{"formula": "F-decorated Σ5(001) twist GB in fcc-Rh", "case": "solute concentration per unit boundary area: 1.38 nm⁻²", "xc": "PBEsol", "remark": "the same calculation in r2SCAN missed its lab check", "most negative segregation energy among the sites, from the most stable site in bulk Rh (negative = attractive) [eV]": -1.35}